Simulation summary

According to PBE, a neutral native selenium interstitial (Seᵢ) in Li₂CSe₃ (space group No. 193) (calculated in a cell of 36 atoms) has a maximum host-atom displacement of 1.193 angstrom.

According to PBEsol, a neutral Al vacancy in LaYAl2O6 (space group R32) (40-atom cell, from the pure elements) has a defect formation enthalpy ΔH_f of 12.28 eV.